First-principles data

interstitial C near the interface of SiO2 with the ±c faces of 4H-SiC, d = 4.2 Å on the 4H-SiC side of interface 1 with SiO2, Si face (0001), bonding 1C+2Si (q = +2), 1C+3Si (q = -2) / HSE06 (remark: one site in one model; a lower state of another sort isn't counted; this method missed its lab check) / (+1/0) charge transition level above the a-SiO2 VBM: 3.63 eV / trap depth below the conduction band of amorphous SiO2, +1/0 transition: 3.84 eV